Task: estimate the HSE06 with spin-orbit coupling result for BiInO4 (space group P2/c).
Answer: calculated band gap 1.15 eV

Task: estimate the HSE result for MgBeSn2P4 (space group I-4).
Answer: calculated band gap 1.89 eV